First-principles data

Task: estimate the r²SCAN result for tetragonal Pt<sub>9</sub>In<sub>2</sub>Al (P4/mmm).
Answer: volume 15.7 A^3/atom

Q: What does r2SCAN+U give for orthorhombic CsBaTiF<sub>6</sub> (Imma)?
A: The avg. Bader vol. (Cs) is 37.7 Å^3, the avg. Bader vol. (Ba) is 24.5 Å^3, the avg. Bader vol. (Ti) is 8.2 Å^3 and the avg. Bader vol. (F) is 16.8 Å^3.